Relaxed structures from a DFT study of Ag at the Σ5 (310)[001] symmetric tilt grain boundary in bcc Mo

They can include metastable forms and reference structures, such as a clean host or a free molecule. Learned potentials proposed many of the starting structures, and made any amorphous part.

A bicrystal and its third vector (AgMo129), relaxed in r2SCAN:
130
Lattice="7.8769 4.9818 -0.0063 -7.8769 4.9818 0.0064 -0.0212 0.0002 26.4164" pbc="T T T"
Mo -4.729 4.445 0.009
Mo -1.575 4.439 0.007
Mo 1.579 4.445 -0.003
Mo -0.003 9.427 0.001
Mo -1.991 1.5 1.201
Mo 1.16 1.505 1.191
Mo -3.567 6.483 1.193
Mo -0.416 6.484 1.193
Mo 2.735 6.479 1.194
Mo -3.468 3.497 2.117
Mo -0.319 3.498 2.12
Mo 2.83 3.497 2.116
Mo -1.895 8.479 2.111
Mo 1.256 8.48 2.112
Mo -0.331 0.488 3.12
Mo -5.057 5.468 3.12
Mo -1.907 5.469 3.112
Mo 1.243 5.469 3.114
Mo 4.394 5.47 3.115
Mo -1.899 2.497 4.123
Mo 1.251 2.495 4.116
Mo -3.474 7.479 4.117
Mo -0.322 7.479 4.116
Mo 2.829 7.477 4.116
Mo -6.625 4.484 5.107
Mo -3.475 4.481 5.107
Mo -0.323 4.479 5.105
Mo 2.829 4.483 5.103
Mo 5.978 4.482 5.093
Mo -0.325 1.489 6.105
Mo -5.052 6.475 6.104
Mo -1.9 6.472 6.091
Mo 1.252 6.473 6.095
Mo 4.401 6.471 6.098
Mo -5.052 3.492 7.106
Mo -1.901 3.49 7.115
Mo 1.248 3.488 7.101
Mo 4.4 3.488 7.1
Mo -0.326 8.471 7.102
Mo -6.627 5.48 8.108
Mo -3.474 5.476 8.094
Mo -0.327 5.474 8.082
Mo 2.824 5.48 8.104
Mo 5.976 5.481 8.102
Mo -3.474 2.482 9.09
Mo -0.321 2.485 9.093
Mo 2.825 2.485 9.086
Mo -1.894 7.464 9.073
Mo 1.262 7.467 9.071
Mo -5.065 4.487 10.096
Mo -1.915 4.488 10.101
Mo 1.24 4.491 10.093
Mo 4.399 4.495 10.092
Mo -0.337 9.48 10.087
Mo -0.302 6.474 11.002
Mo -1.897 1.479 11.113
Mo 1.247 1.473 11.101
Mo -3.498 6.455 11.06
Mo 2.838 6.458 11.102
Mo -0.413 3.448 12
Mo -3.582 3.462 12.03
Mo 2.741 3.479 12.008
Mo -1.992 8.449 11.996
Mo 1.142 8.436 12.006
Mo -0.013 0.511 13.214
Mo -4.732 5.481 13.236
Mo 1.539 5.48 13.188
Mo 4.698 5.493 13.21
Ag -1.595 5.704 13.209
Mo -2.779 3.448 14.43
Mo 0.39 3.462 14.4
Mo 3.543 3.454 14.411
Mo -1.201 8.449 14.42
Mo 1.944 8.461 14.409
Mo -1.296 1.479 15.316
Mo 1.846 1.477 15.315
Mo 3.438 6.455 15.315
Mo -2.89 6.475 15.415
Mo 0.305 6.456 15.357
Mo -4.433 4.492 16.337
Mo -1.277 4.489 16.329
Mo 1.873 4.488 16.327
Mo 5.022 4.499 16.324
Mo 0.286 9.477 16.325
Mo -2.871 2.486 17.337
Mo 0.282 2.482 17.34
Mo 3.422 2.486 17.345
Mo -1.299 7.464 17.344
Mo 1.86 7.468 17.331
Mo -6.017 5.481 18.319
Mo -2.865 5.475 18.335
Mo 0.281 5.477 18.324
Mo 3.435 5.481 18.315
Mo 6.585 5.482 18.315
Mo -4.44 3.489 19.323
Mo -1.291 3.49 19.314
Mo 1.86 3.492 19.317
Mo 5.01 3.489 19.309
Mo 0.284 8.47 19.31
Mo 0.283 1.49 20.326
Mo -4.444 6.473 20.329
Mo -1.292 6.473 20.326
Mo 1.86 6.475 20.32
Mo 5.009 6.471 20.318
Mo -6.021 4.484 21.321
Mo -2.87 4.479 21.324
Mo 0.282 4.481 21.322
Mo 3.433 4.484 21.316
Mo 6.583 4.483 21.311
Mo -1.294 2.498 22.307
Mo 1.855 2.496 22.301
Mo -2.871 7.479 22.301
Mo 0.281 7.48 22.3
Mo 3.433 7.477 22.301
Mo 0.291 0.488 23.302
Mo -4.436 5.47 23.303
Mo -1.285 5.47 23.305
Mo 1.865 5.469 23.303
Mo 5.016 5.47 23.303
Mo -2.873 3.499 24.31
Mo 0.276 3.498 24.312
Mo 3.428 3.498 24.305
Mo -1.297 8.48 24.306
Mo 1.854 8.48 24.301
Mo -1.201 1.501 25.229
Mo 1.949 1.497 25.222
Mo -2.777 6.484 25.224
Mo 0.374 6.483 25.224
Mo 3.524 6.487 25.226
Mo 4.709 4.445 26.41
